When Re segregated to the coincidence interface between Mo(110) and Ti(0001) (one solute atom per 1.05 nm², matched at 15:14 surface cells, rotated by 0.4°, Ti strained by 1.4% and -0.6%) is calculated with GGA-PBEsol (remark: not checked against measurements; an idealized interface, with no sites tried inside the Ti; the partner has distorted; a lower, rearranged form isn't counted; may depend strongly on the coverage), the segregation energy from a substitutional site in bulk Mo (negative if bound) (most stable site) is -1.70 eV.